crystal	symmetry	system	method	remark	result	measured
Ti2MoAlC2	No. 186	(11-20) in-plane biaxial strain of -3%	PBE	-	electronic DOS in a window of about ±0.4 eV centered on the Fermi energy 0.343 states/eV per atom; strain energy per atom 29.79 meV/atom; mean in-plane normal stress in the tension-positive convention -13.17 GPa	-
WSSe	-	sheet, +3% uniaxial strain in its plane, at right angles to a shortest lattice vector, other dimensions held	Stillinger-Weber (force field)	without LO-TO splitting	highest optical phonon frequency at Γ 460 cm⁻¹	-
ordered Cd0.5Mg0.5S0.75Se0.25	No. 156	-	PBEsol	-	formation energy per atom -1.0 eV atom⁻¹	-
RuNi3N	No. 12	-	PET-OMat-S (machine-learned potential)	-	softest optical mode frequency at q = 0 (negative if unstable) 75.87 cm⁻¹	-
ordered Sn0.5Ge0.5Se0.25Te0.75	No. 6	(001) in-plane biaxial strain of +1%	rev-vdW-DF2	-	strain energy per atom 1.201 meV/atom; mean in-plane normal stress in the tension-positive convention 0.679 GPa	-
Rb3Ni2F7	No. 139	-	PBE+U	-	largest single-site spin moment (m_max) 1.830 μB	-
WVO4	No. 65	+1.2% [100] uniaxial strain	MACE-MPA-0 (machine-learned potential)	doubtful: it relaxed to a cell whose proportions differ from the given one's by over 8%	strain energy per atom 1.786 meV/atom; σ_uniaxial (tensile > 0) 4.120 GPa	-
Zn2SO4	No. 13	(001) in-plane biaxial strain of +1.5%	LDA	-	electron effective mass 0.38 m0	-
HfMoN2	No. 187	-	PBEsol	-	electronic DOS in a window of about ±0.2 eV centered on the Fermi energy 0.440 states/eV per atom; mean magnitude of the group velocity on the Fermi surface 4.649 10⁵ m/s	-
ordered GaSe0.5S0.5	No. 187	-2.4% [1-100] uniaxial strain	PBE+D3(BJ)	-	atomic volume 23 Å^3/atom	-
3C-SiC	F-43m	-	PBE	-	compression modulus 212 GPa	bulk modulus 224 GPa (β (cubic))
GeC7	P-43m	-	LAK	-	harmonic average of the effective mass of holes over crystal directions 0.336 m0	-
Ta2NbWC4	No. 160	sheared by +1.5% between the [1-100] and [11-20] axes	PBEsol	-	electronic DOS in a window of about ±0.2 eV centered on the Fermi energy 0.347 states/eV per atom; strain energy per atom 1.600 meV/atom; shear stress τ 3.184 GPa	-
K2Te3	No. 62	(001) in-plane biaxial strain of +2.25%	HSE06	doubtful: the k-points may have missed a band edge, or a crossing of bands	calculated smallest direct gap 1.617 eV	-
GeGa4Te7	No. 164	-	LDA	-	softest optical mode frequency at q = 0 (negative if unstable) -46.11 cm⁻¹	-
TaW2N3	No. 155	-	PET-OMat-S (machine-learned potential)	-	compression modulus 345 GPa	-